DFT results

At the HSE06 level, Zr2NbRh2 [Immm, #71] shows a volume per atom of 18.7 Å^3/atom.
At the PBEsol level, LuAgSe2 [P-421m, #113] shows a calculated band gap Eg of 0.97 eV.
According to PBEsol, Mg2GeO4 [Cmc21, #36] has a hole effective mass mh* harmonically averaged over directions of 1.712 mₑ.
According to AM05, Rb2SCl4 [I4/mmm, #139] has a volume per atom of 34.1 Å^3/atom.
According to r2SCAN, Ni2In [Cmcm, #63] (under uniaxial strain of +3% in the [100] direction) has a reflectance (589 nm) of 56.38 %, a refractive index at 589 nm of 1.851, an Im(ñ) at 589 nm of 2.974, a refractive index at 193 nm of 1.325 and an Im(ñ) at 193 nm of 2.262.
When PdS (P42/m) is measured, the band gap is 1.6 eV. According to HSE06, vysotskite (PdS) [P42/m] has a calculated smallest valence-to-conduction band gap at the same k-point of 1.086 eV.
According to PBEsol, PbAl2SnO6 [P4/mmm, #123] has a D(E) averaged from about 0.2 eV below to about 0.2 eV above EF of 0.243 states/eV per atom.
According to PBEsol, CaCoNiSi2 [I-4m2, #119] has a density of 4.836 g/cc, an average nearest-neighbor distance ⟨dNN⟩ of 2.420 Å, a unit-cell parameter a of 3.878 Å, a c-axis lattice parameter of 9.765 Å and an average of the 5 shortest interatomic distances from the Si site of 2.320 Å.